Simulation summary

We ran one-shot HSE06 on r2SCAN+rVV10 orbitals and geometries on a free-standing (-111) film of 5 cation layers cut from monoclinic (P21/c) HfO2 (bare) (remark: not checked against measurements; the k-mesh can miss a band edge) and found that its ionization energy averaged over both surfaces is 7.60 eV, its electron affinity χ (two-surface average) is 2.16 eV and its calculated energy band gap (counting any surface states) is 5.44 eV.
We ran r2SCAN+rVV10 on a slab model of the monoclinic Hf$_{0.5}$Zr$_{0.5}$O$_{2}$ (011) surface (P21/c, free-standing, 8 cation layers) (Hf and Zr in alternate planes, with 1 × (O replaced by NH) on each face per 38 Å² cell) (remark: not checked against measurements; sensitive to the arrangement of H; the k-mesh can miss a band edge) and found that its depth of the valence band maximum below the higher of the two surface vacuum levels is 6.13 eV, its ionization energy of the surface with the lower vacuum level is 6.09 eV, its higher-vacuum-level-side electron affinity is 2.05 eV, its electron affinity of the surface with the lower vacuum level is 2.01 eV and its calculated energy band gap (counting any surface states) is 4.08 eV.